DFT results

crystal; space group; system; functional; lowest optical phonon at the zone centre (negative if imaginary) [cm⁻¹]
MgAg2SiTe4; I-42m; -3% biaxial strain in the (100) plane; MACE-MPA-0 (machine-learned potential); 30.60